Calculated properties

DFT-PBEsol run on alpha-gallium(III) nitride, Ta in an interstitial position, charge state +3 (remark: rough, as a distortion around the defect is nearly unstable) finished: stretching force constant between Ta and N (the 2 nearest N) = 15.5 eV/Å², stretching force constant between Ta and N (the 3rd nearest N) = 14.8 eV/Å², stretching force constant between Ta and N (the 4th nearest N) = 1.5 eV/Å², stretching force constant between Ta and Ga (the nearest Ga) = 15.3 eV/Å²
PW6B95-D3(BJ)//ωB97X-D3(BJ) run on reactant complex of the gas-phase oxidative addition Rh(Me-amd)(CO)2 + SiH2Cl2 → Rh(Me-amd)(SiH2Cl)Cl(CO)2, singlet; Me-amd: N,N'-dimethylacetamidinate (remark: not checked against measurements) finished: enthalpy at 298 K relative to the separated reactants = -28.1 kJ/mol
transition-state theory with Eckart tunneling on ωB97M-V//ωB97X-D3(BJ) run on gas-phase ligand metathesis of allyldicarbonyl(cyclopentadienyl)molybdenum with GeH4 giving dicarbonyl(cyclopentadienyl)hydridomolybdenum and GeH3CH2CHCH2 (remark: not checked against measurements) finished: log10 of the reaction probability per collision (100 °C, high-pressure limit) = -26.8, log10 of the reaction probability per collision (200 °C, high-pressure limit) = -22.0, log10 of the reaction probability per collision (300 °C, high-pressure limit) = -18.8, log10 of the reaction probability per collision (400 °C, high-pressure limit) = -16.6
DFT (r2SCAN) run on cobalt aluminide in No. 221, strained along the (100) plane normal, no lateral cell relaxation (remark: run without spin, though a magnetic state lies lower at the highest stress; past the first instability in r2SCAN) finished: distance between the Co-Co neighbours that the load stretches most (at 48% tensile strain) = 4.173 Å, distance between the Co-Co neighbours that the load stretches most (at 51% tensile strain) = 4.258 Å, distance between the Co-Co neighbours that the load stretches most (at 54% tensile strain) = 4.342 Å, distance between the Co-Co neighbours that the load stretches most (at 57% tensile strain) = 4.427 Å, distance between the Co-Co neighbours that the load stretches most (at 60% tensile strain) = 4.512 Å, distance between the Co-Co neighbours that the load stretches most (at 63% tensile strain) = 4.596 Å
hybrid DFT (HSE06) run on rutile SnO2 in P42/mnm, Ca on Sn's site, charge +1, spin 3/2, about Cs symmetry, nucleus: O with 2 Sn at 2.13 to 2.14 Å and 1 Ca at 2.32 Å, with the most spin, mean of 3 alike (remark: the ground state is unsure) finished: net p spin on the atom (in its PAW sphere) = 0.701 electrons
PBEsol on r²SCAN geometries run on excess Ge atom in non-crystalline Mo2C, atom relaxed after insertion at the largest voids, unweighted mean over sites (remark: not checked against measurements; a learned potential made the glass) finished: solution energy (against bulk Ge) = 0.93 eV
RPBE//rev-vdW-DF2 run on reaction of gaseous MoCl4 with 4 SiH2I2(g) to give solid MoSi2, 2 SiCl2(g) and 8 HI(g) (remark: this method missed its lab check, putting depositions too far uphill) finished: electronic reaction energy = 4.03 eV, reaction free energy with each gas at 1 bar (200 °C) = 0.72 eV, reaction free energy with each gas at 1 bar (300 °C) = 0.12 eV, reaction free energy with each gas at 1 bar (400 °C) = -0.48 eV
hybrid DFT (HSE06) run on 4H-silicon carbide in No. 186, defect pair of B replacing Si and Cl replacing C, 4H polytype, charge +1, spin 1/2, on the hexagonal site of C and the quasi-cubic site of Si, about C1 symmetry, nucleus: Si with 4 C at 1.89 to 1.90 Å and 1 Si at 2.64 Å, 2.64 Å from the atom with the most spin (remark: the isotropic part lacks core polarization) finished: principal ²⁹Si hyperfine value (smallest in size) = -22.0 MHz, principal ²⁹Si hyperfine value (middle in size) = -22.3 MHz, principal ²⁹Si hyperfine value (largest in size) = -26.0 MHz
ωB97M(2) with measured sublimation enthalpies and rev-vdW-DF2's formation energy of the solid run on reaction TiCpCl3(g) + 1/2 Si2Cl6(g) + 7/2 H2(g) → TiSi(s) + CpH(g) + 6 HCl(g) (remark: the same calculation in ωB97M-V missed its lab check) finished: reaction enthalpy at 298 K = 5.03 eV
DFT (r2SCAN) run on Rh in Fm-3m, under a constant hydrostatic pressure of 4 GPa, in tension along [111], other stresses relaxed, stress and strain counted from the hydrostatic state (remark: run without spin, though a magnetic state lies lower at the highest stress; past the first instability in r2SCAN) finished: strain enthalpy (at 25% tensile strain) = 659.7 meV/atom, strain enthalpy (at 27.5% tensile strain) = 742.7 meV/atom
PBE0-D3(BJ) on r²SCAN+rVV10 geometries run on In2O3 in the amorphous state, reaction In-O + NH3 → In-NH2 + H-O of one molecule with one In-O bond, for a single typical 2.15 Å bond, target In 5-fold coordinated by O, leaving O 4-fold by In at 99°, 102° and 107° to the bond (remark: a learned potential made the glass; the attacked bond doesn't fully break) finished: calculated gap of the cell at Γ (at the transition state) = 2.45 eV, calculated gap of the cell at Γ (in the product) = 2.82 eV
LC-ωPBE-D3(BJ)/SMD//B3LYP-D4 run on oxidation by aqueous H2O2 of the Si–Si bond in silicon modeled as a SiH(SiH3)2–SiH3 cluster, stepwise oxidative pathway, 1 M etchant, 6 added explicit waters (remark: this method missed its lab check) finished: Gibbs energy of the reactant complex relative to the separated reactants (25 °C) = 32.8 kJ/mol, Gibbs energy of the first transition state relative to the separated reactants (Si-O forms and 2 H transfers, 25 °C) = 103.4 kJ/mol, Gibbs energy of the intermediate relative to the separated reactants (with the bond whole, 25 °C) = 94.1 kJ/mol, Gibbs energy of the second transition state relative to the separated reactants (Si-O forms, Si-Si breaks, O-O breaks and H transfer, 25 °C) = 144.3 kJ/mol, Gibbs energy of the product complex relative to the separated reactants (25 °C) = -440.6 kJ/mol
r²SCAN+rVV10 run on antipolar orthorhombic (Pbca) HfO2 with Ca on 3.12% of the cation sites and Ta on 6.25% of the cation sites, stress-free, one quasi-random Hf29Ta2CaO64 cell finished: mean Bader charge of Ta = 3.04 e, mean Bader charge of Hf = 2.73 e, mean Bader charge of Ca = 1.58 e, mean Bader charge of O = -1.36 e
DFT (r2SCAN) run on amorphous In-Ga-Zn oxide (In:Ga:Zn = 5:1:6), O atom (bonded to 2 In and 1 Ga; to 3 In and 1 Ga without the defect; 2.38 Å from the defect) at interstitial H (charge +1; as a hydroxyl; nearest metals In at 2.5 Å, In at 2.6 Å, In at 2.7 Å, Ga at 2.7 Å and Zn at 3.0 Å) (remark: such values missed their lab check; a learned potential made the glass; the sign means little, as η is near 1) finished: quadrupole coupling C_Q of ¹⁷O = 4.15 MHz, field-gradient asymmetry η = 0.90
DD-PBE0 on HSE06 geometries run on anatase TiO2 in I41/amd, Mn on Ti's site, charge +1, spin 2, about Cs symmetry, nucleus: O with 1 Mn at 1.88 Å and 2 Ti at 1.95 Å, 1.88 Å from the atom with the most spin (remark: a lower, rearranged state exists; a state with opposed spins is lower; the ground state is unsure) finished: isotropic ¹⁷O hyperfine coupling a = -0.04 MHz, axial ¹⁷O hyperfine coupling b (A∥ = a + 2b) = 2.39 MHz, quadrupole coupling eQVzz/h of ¹⁷O = 3.02 MHz, net spin on the atom (in its Voronoi cell) = 0.013 electrons
LAK on r²SCAN geometries run on non-crystalline Ga-Zn oxide of metal composition Ga:Zn = 2:1, Ga atom (bonded to 4 O at 1.83 to 1.84 Å), defect-free, melt-quenched sample 8 (remark: such values missed their lab check; a learned potential made the glass) finished: quadrupole coupling C_Q of ⁷¹Ga = -5.3 MHz
r²SCAN on r²SCAN+rVV10 geometries run on a-HfO2 with F coverage of 6.7 nm⁻², surface Hf atom (bonded to 3 O and 2 F, and to F of the adsorbate; 3.4 Å below the adsorbate-free surface's top heavy atom) beside reacted NF3 (split into NO (with O from the slab, with no bond to the surface) and 3 × F (on Hf)), surface coverage 0.84 nm⁻² (remark: one small patch, and a learned potential made the glass; the surface is metastable, as it has a lower form; other products may be lower) finished: Bader charge of Hf (ground state) = 2.67 e, Bader charge of Hf (with the core hole, counting its charge) = 2.83 e
HSE06 on r²SCAN+rVV10 geometries run on layered hexagonal AlN alloyed with Li and V (12.5% and 12.5% of the cation sublattice, respectively), flat layers imposed, zero stress, one Al36Li6V6N48 special quasirandom structure (SQS) (remark: not checked against measurements; a structure wasn't relaxed in its final electronic state; a structure has almost no gap, so the k-mesh may be too coarse; sensitive to the k-mesh or electronic state) finished: energy relative to the wurtzite phase = 61.5 meV per formula unit
DFT (r2SCAN) run on wurtzite AlN in P63mc, B on Al's site next to Si on Al's site, charge -1, C1 symmetry, local vibrational mode: the 4th highest of 4, in a phonon gap (remark: its lab check passed, but had no case like this) finished: harmonic wavenumber = 593 cm-1, harmonic wavenumber (¹⁰B in place of ¹¹B at the defect's B) = 598 cm-1
RPBE run on lone Ti adatom at a step of Ir(100) whose edge runs along a close-packed row (remark: the same calculation in r2SCAN+rVV10 missed its lab check on barriers) finished: hopping barrier on the upper terrace = 0.894 eV, hopping barrier along the step's foot = 0.743 eV, barrier for descending the step by a hop, from its upper edge = 1.408 eV, Ehrlich-Schwoebel barrier by a hop (descent saddle less terrace saddle) = 0.684 eV, barrier for descending the step by exchange, from its upper edge = 1.277 eV, Ehrlich-Schwoebel barrier by exchange (descent saddle less terrace saddle) = 0.553 eV
rev-vdW-DF2 run on bare wurtzite ZnO(10-10), ordered monolayer of the alcohol C18H38O (R-OH → RO* + H*, R = octadecyl, H* on a surface anion), 3.98 molecules per nm², 2 per cell (remark: not checked against measurements; protons moved, so the layer isn't quite the equation's product) finished: reaction energy per molecule (from the uncoated surface and the gas, negative if favourable) = -2.82 eV, reaction energy per area (from the uncoated surface and the gas, negative if favourable) = -11.2 eV/nm²
optB88-vdW//rev-vdW-DF2 run on H2* on Si-terminated C54-TiSi2(111) precovered by H* at 17.6 nm⁻², surface cell area 1.36 nm² (remark: the same calculation in rev-vdW-DF2 missed its lab check on clean surfaces; the surface itself rearranges; the layer has a lower arrangement that the search missed; the search may have missed a lower arrangement of the layer; may include a further rebuilding of the surface) finished: adsorption energy (negative if bound) = -0.07 eV, change in adsorption energy from the clean surface (positive if weaker) = 0.00 eV
LAK on r²SCAN geometries run on In-Ga-Zn oxide (amorphous, 4:1:1 metal atomic ratio), O atom (bonded to 2 Ga and 2 Zn; 3.54 Å from the defect) at interstitial H (charge +1; as a hydroxyl; nearest metals Zn at 2.3 Å, Ga at 2.5 Å, In at 2.6 Å, In at 3.4 Å and In at 3.4 Å) (remark: such values missed their lab check; a learned potential made the glass; includes a lasting rearrangement of the glass) finished: quadrupole coupling C_Q of ¹⁷O = -3.63 MHz
r²SCAN+rVV10 run on amorphous InGaZnO4 with 6.9 OH per nm², reaction O-H* + O-Mg(C5H5)* → (O)2Mg* + CpH (later ligand exchange; following O-H* + MgCp2 → O-Mg(C5H5)* + CpH; the grafted Mg is bonded to one O and one OH of the surface), 1.16 nm² cell (remark: this method missed its lab check on barriers; may be largely strain; one patch of a glass that a learned potential made; the path ends above the lowest product, and the step's own rise may be far lower) finished: overall barrier (largest rise from any state to a later one, desorption included) = 1.19 eV